Simulation summary

Q: What does r2SCAN+rVV10 give for antipolar Pbca-Hf0.5Zr0.5O2 with 3.12% of the host cations replaced by silicon and 3.12% by cerium (stress-free, one quasi-random Hf15Zr15SiCeO64 cell)?
A: The effective coordination number of Si is 4.7, the mean bond length of Si is 1.767 Å, the effective coordination number of Hf is 6.8, the mean bond length of Hf is 2.134 Å, the effective coordination number of Zr is 6.8 and the mean bond length of Zr is 2.147 Å.